Calculated properties

r²SCAN gives a (211)-oriented surface of Sc<sub>2</sub>CuAu [Fm-3m, No. 225] a work function of 3.4 eV. r²SCAN gives the (111) surface of LuPa3N4 [P4/nmm] a work function of 2.3 eV. r²SCAN gives a (001)-oriented surface of TiPd<sub>5</sub>Te [P4/mmm, No. 123] a work function of 5.0 eV. r²SCAN predicts that a (01-12)-oriented surface of AlTi<sub>6</sub>O<sub>3</sub> [P-3m1, No. 164] has a work function of 3.5 eV. r²SCAN predicts that a (012)-oriented surface of PtGa [Pnma, No. 62] has a work function of 4.5 eV. r²SCAN predicts that a (151)-oriented surface of Mn<sub>2</sub>Co<sub>3</sub>Ni [Cmmm, No. 65] has a work function of 4.3 eV. r²SCAN predicts that a (001)-oriented surface of Fe<sub>3</sub>GaB [C2/m, No. 12] has a work function of 4.6 eV. r²SCAN gives a (041)-oriented surface of Au<sub>3</sub>Al<sub>8</sub> [Cmmm, No. 65] a work function of 4.3 eV. r²SCAN gives a (130)-oriented surface of Hf<sub>3</sub>Ge [I-4, No. 82] a work function of 3.6 eV. r²SCAN predicts that a (10-14)-oriented surface of ScTi<sub>2</sub>Mo<sub>2</sub>Ru<sub>2</sub> [R-3m, No. 166] has a work function of 3.9 eV. r²SCAN predicts that the (120) surface of La11Rh4In9 [Cmmm] has a work function of 2.9 eV. r2SCAN+rVV10 predicts that a (10-14)-oriented surface of CsHfTe<sub>2</sub> [R-3m, No. 166] has a work function of 2.7 eV. r²SCAN predicts that the (112) surface of LaPd2Sb2 [P4/nmm] has a work function of 4.1 eV. r²SCAN predicts that a (110)-oriented surface of Sc<sub>5</sub>Os<sub>4</sub>Ga [Cmmm, No. 65] has a work function of 3.8 eV. r²SCAN predicts that a (021)-oriented surface of Ta<sub>10</sub>Ni<sub>2</sub>Rh<sub>3</sub> [Pnnm, No. 58] (no spin) has a work function of 4.0 eV. r²SCAN gives the (001) surface of La4Ru [I41/amd] a work function of 2.6 eV. r²SCAN gives a (110)-oriented surface of Sc<sub>2</sub>WAl<sub>3</sub> [P4/mmm, No. 123] a work function of 4.2 eV. r²SCAN gives a (102)-oriented surface of Hf<sub>3</sub>C<sub>2</sub> [Fddd, No. 70] a work function of 3.3 eV. r2SCAN+rVV10 gives a (001)-oriented surface of Na<sub>5</sub>Bi<sub>4</sub>S<sub>9</sub> [I4/mmm, No. 139] a work function of 5.1 eV. r²SCAN gives a (311)-oriented surface of PrPt<sub>2</sub> [Fd-3m, No. 227] a work function of 3.1 eV. r²SCAN gives a (111)-oriented surface of Ta<sub>2</sub>FeOsAl<sub>2</sub> [Cmcm, No. 63] a work function of 4.2 eV. r²SCAN gives a (01-18)-oriented surface of V<sub>4</sub>Mo<sub>3</sub>Tc [R-3m, No. 166] a work function of 4.6 eV. r²SCAN gives a (105)-oriented surface of FeCu<sub>2</sub>Al<sub>2</sub> [I4/mmm, No. 139] a work function of 4.7 eV. r²SCAN predicts that the (0001) surface of Ce2Os3Si [R-3m] has a work function of 2.8 eV. r2SCAN+rVV10 predicts that a (0001)-oriented surface of CsZr<sub>4</sub>N<sub>5</sub> [R-3m, No. 166] has a work function of 2.3 eV. r²SCAN predicts that a (10-10)-oriented surface of PtZn<sub>3</sub> [P6<sub>3</sub>/mmc, No. 194] has a work function of 4.5 eV. r²SCAN predicts that a (131)-oriented surface of AgTiRuO<sub>6</sub> [Cmmm, No. 65] has a work function of 6.4 eV. r²SCAN predicts that a (210)-oriented surface of Ta<sub>6</sub>NiOs [Pm-3, No. 200] (no spin) has a work function of 4.4 eV. LDA gives a (110)-oriented surface of Ac<sub>2</sub>Pd<sub>6</sub>Si [Pmmn, No. 59] a work function of 4.1 eV. r²SCAN gives a (010)-oriented surface of Y<sub>2</sub>AlSi<sub>2</sub> [Immm, No. 71] a work function of 4.2 eV. r²SCAN predicts that a (0001)-oriented surface of Ta<sub>3</sub>Ga<sub>2</sub>C<sub>2</sub> [R-3m, No. 166] has a work function of 4.4 eV. r²SCAN gives a (110)-oriented surface of YPdAu [I4mm, No. 107] a work function of 3.4 eV.